First-principles data

1. am-InGaZnO₄, O atom (bonded to 2 Ga and 1 Zn at 1.81 to 1.94 Å), defect-free, melt-quenched sample 7: LAK on r²SCAN geometries (remark: such values missed their lab check; a learned potential made the glass) quadrupole coupling C_Q of ¹⁷O 4.33 MHz
2. Ga(iPr)3 adsorbed on α-cristobalite SiO2(101) with 4.9 single silanols per nm², undissociated, 0.61 molecules/nm²: HSE06-D3//r²SCAN+rVV10 (remark: the same calculation in r2SCAN+rVV10 missed its lab check) adsorption energy (negative if bound) -1.09 eV
3. decomposition of surface-bound cyclo[C(C(CH₂)₂)CCHC(CH₃)CHCH] to adsorbed cyclo[C(C(CH)(CH₂))CCHC(CH₃)CHCH] and adsorbed H over Ru(101̄5): harmonic transition-state theory on rev-vdW-DF2 (remark: this method missed its lab check on barriers) log10 of the forward rate constant in s⁻¹ (200 °C) 9.4, log10 of the forward rate constant in s⁻¹ (300 °C) 10.1, log10 of the forward rate constant in s⁻¹ (400 °C) 10.6, log10 of the backward rate constant in s⁻¹ (300 °C, per site at unit coverages) 5.8